Computed values

Ac2 Li1 O6 P1 (space group P2/c)
functional: r2SCAN+rVV10
heat of formation: -3.24 eV atom⁻¹

Cu1 I2 K1 (space group I4/mcm)
functional: r2SCAN+rVV10
magnetic moment per atom: 0.00 μB/atom

Nb1 O6 Ra2 Y1 (space group Fm-3m)
functional: DFT (r2SCAN)
crystal density: 7.78 g/cm³
decomposition energy (negative if stable): -77 meV atom⁻¹
energy of cohesion: 6.38 eV atom⁻¹

As1 Na3 S4 (space group Cmc2$_{1}$)
functional: DFT (r2SCAN)
ε$_{inf}$: 3.35
wavenumber of the lowest optical phonon at the Γ point: 43 1/cm
highest zone-centre phonon wavenumber with the longitudinal-optical (LO) correction: 458 1/cm
average polar-mode frequency ⟨ω⟩: 91 1/cm